First-principles data

| crystal | space group | system | functional | remark | volume [Å³ per atom] |
|---|---|---|---|---|---|
| KAgO2 | C2/c | - | HSE06 | - | 20.1 |
| RbMgH2F | P4/mmm | +1.5% uniaxial strain along [110] | HSE06 | - | 13.9 |
| Nb₃RuMo₄ | P4/mmm | - | r2SCAN+SOC | - | 16.2 |
| SrMg2H6 | P-31m | -2.25% biaxial strain in the (11-20) plane | optPBE-vdW | - | 12.8 |
| HfZrTiTeSe5 | P1 | - | r2SCAN+D3(BJ) | - | 25.3 |
| Sn₂GeSiAs₄ | I4̄2m | - | PBEsol | doubtful: it relaxed to a cell whose proportions differ from the given one's by over 8% | 24.2 |
| Sc₂S₃ | C2/m | - | r2SCAN | - | 21.3 |
| RbAgTe | P63/mmc | - | r2SCAN | - | 34.5 |
| In₄P₂AsSb | P3m1 | - | CHGNet 0.3.0 (machine-learned potential) | - | 29.3 |
| RbNaTiO₃ | Cmcm | - | MACE-MPA-0 (machine-learned potential) | - | 15.5 |
| BaPtCd | Cmcm | - | PET-MAD-S 1.6 (machine-learned potential) | - | 28.5 |
| TiSiO₄ | I4₁/a | - | r2SCAN | - | 8.9 |
| CsNaPdH₂ | I4mm | - | PBEsol | - | 21.7 |
| Li₂PbGeS₄ | I4̄2m | uniaxial strain ∥ [001]: +2.4% | r2SCAN | - | 21.1 |
| Ba3SrO4 | Pm-3m | - | LDA | - | 19.3 |
| Pb₂Ge₂SeTe₃ | R3̄m | - | r2SCAN | - | 29.3 |